Within revTPSS, tetragonal AgCdHgBSe4 (space group I-4, #82) (remark: doubtful: it includes the strain energy of another functional's geometry) is found to have a mixing energy relative to AgHg2BSe4 and AgCd2BSe4 in the I-4 structure of -2.524 meV atom⁻¹.